crystal & symmetry & case & theory & surface energy [J/m2] \\
\hline
Th2C2Sb & C2/c & (101) surface & r²SCAN & 0.9 \\
Al2 B1 Fe1 Ir4(108) surface & Amm2, No. 38 & - & r²SCAN & 2.0 \\
F8 Hf1 Li4(110) surface & Pnma, No. 62 & - & r²SCAN & 0.6 \\
hexagonal La2O3 & P-3m1 & (01-12) surface & r²SCAN & 0.9 \\
NaNiO2 & P3121 & (0001) surface & r²SCAN & 0.8 \\
P3 Sr1(001) surface & C2/m, No. 12 & - & r²SCAN & 0.5 \\
TiNiGe half-Heusler(110) surface & - & spin polarization neglected & r²SCAN & 2.4 \\
Al1 B2 O6 Sc1(10$\bar{1}$4) surface & R$\bar{3}$, No. 148 & - & r²SCAN & 1.0 \\